formula; space group; theory; maximum ρλ over the transport axes [×10⁻¹⁶ Ω m²]
Zr4IrCu; Cmmm; r2SCAN meta-GGA; 23.5